C15 LaPt2 (space group Fd-3m)
functional: LAK
net magnetic moment: 0.00 μB/atom